First-principles data

With r2SCAN meta-GGA, we obtain for a Si dangling bond (three O back bonds) near the interface of SiO2 with the polar faces of 4H-SiC (4.6 Å into the amorphous SiO2 from interface 1, the Si face, (0001), of 4H-SiC against SiO2, total charge +1, reaction: Si-H → bare Si + H on a nearby anion) (remark: one path at one site in one model; the same calculation in HSE06 missed its lab check) an energy of the transition state relative to the neutral passivated site alone and a hole at the valence edge of 4H-SiC of 2.84 eV.